DFT results

At the r2SCAN+rVV10 level, a slab model of the orthorhombic Pca21 ZrO₂ (001) surface (free-standing, 3 cation layers) (polar axis c, with 1 × (F⁻ added on the positive face and O replaced by F on the negative face) per 27 Å² cell) (remark: not checked against measurements) shows a ⟨M–F⟩ bond length of 2-coordinated F at the negative polar (P⁻) termination of 2.16 Å, a mean Bader charge on F atoms coordinated to 2 cations on the negatively poled surface of -0.77 e, a ⟨M–O⟩ bond length of 2-coordinated O at the negative polar (P⁻) termination of 1.99 Å, a mean Bader charge on O atoms coordinated to 2 cations on the negatively poled surface of -1.20 e, a ⟨M–O⟩ bond length of 3-coordinated O at the negative polar (P⁻) termination of 2.17 Å and a mean Bader charge on O atoms coordinated to 3 cations on the negatively poled surface of -1.34 e.